| compound | system | method | remark | energy of the activated complex relative to the free gas and the bare glass [eV] | activation barrier ΔE‡ referenced to the molecule's most stable precursor state at the bond [eV] |
|---|---|---|---|---|---|
| amorphous SiO2 (low density) | reaction Si-O + HCl → Si-Cl + H-O of one molecule with one Si-O bond, one site picked for a low-lying product, d(Si–O) = 1.64 Å, ∠Si–O–Si = 134°, attacked Si bound to 4 O, leaving O to 2 Si | r²SCAN+rVV10 | barely checked against measurements; the glass is a bond-switching model; probably about 0.2 eV too low, to judge by coupled cluster on molecules | 0.91 | 1.20 |